Q: What does PBEsol give for the (100) surface of In3P2As (C2) (6.3 Å film)?
A: The valence band maximum below the vacuum level is 5.12 eV.

Q: What does r2SCAN give for the Rb2AgCl7(010) surface (C2/m, #12) (10.3 Å thick film)?
A: The valence band maximum below the vacuum level is 7.17 eV.